Simulation summary

Sr₄CaS₅ (space group I4/mmm), neutral S-site vacancy (VS) (next to 1 Ca and 5 Sr), 30-atom supercell, referenced to the pure elements | DFT (PBEsol) | formation energy: 4.8 eV
Ag2MnSbSe4 (space group Pmn21), neutral Se vacancy (site 1 of 3), 32-atom cell, from the pure elements | DFT (PBEsol) | formation energy: 0.9 eV
BaSrTiSe₄ (space group P2₁/m), neutral Ba-site vacancy (VBa), 28-atom supercell, referenced to the pure elements | hybrid DFT (HSE06) (remark: doubtful: it includes the strain energy of another functional's geometry) | formation energy: 7.7 eV
Na₂SO₃ (space group P3̄), neutral native O interstitial (Oᵢ), 36-atom supercell, referenced to the pure elements | DFT (r2SCAN) | formation energy: -2.6 eV
Ga₂Al₄As₃Sb₃ (space group Pm), neutral Al on the As site (AlAs) (site 1 of 3), 24-atom supercell, referenced to the pure elements | DFT (PBEsol) (remark: doubtful) | formation energy: 2.1 eV
Pt₃TeS₅, neutral Pt-site vacancy (VPt) (next to 5 S and 1 Te) in a sheet, 27-atom supercell, referenced to the pure elements | hybrid DFT (HSE06) | formation energy: 2.9 eV
Mg₈SiGe₃ (space group Pm3̄m), neutral Ge-site vacancy (VGe), 24-atom supercell, referenced to the pure elements | hybrid DFT (HSE06) (remark: doubtful: it includes the strain energy of another functional's geometry) | formation energy: 2.6 eV
TaCo7 (space group Fm-3m), neutral Ta vacancy, 32-atom cell, Ta-rich | SevenNet-l3i5 (machine-learned potential) | formation energy: 1.0 eV
PtNb2Se6 (space group C2/m), neutral O interstitial, 27-atom cell, from the pure elements | DFT (r2SCAN) (remark: doubtful: it includes the strain energy of another functional's geometry) | formation energy: -0.3 eV
MgZn₅S₅Se (space group P3m1), neutral Se on the S site (SeS) (site 5 of 5), 48-atom supercell, referenced to the pure elements | hybrid DFT (HSE06) | formation energy: 0.2 eV
Nb11W (space group Immm), neutral Nb vacancy (site 4 of 5), 36-atom cell, Nb-rich | PET-OMat-S (machine-learned potential) | formation energy: 2.7 eV
TaSn₃S₇Se (space group P3m1), neutral S-site vacancy (VS) (site 5 of 7), 36-atom supercell, referenced to the pure elements | rVV10 | formation energy: 1.4 eV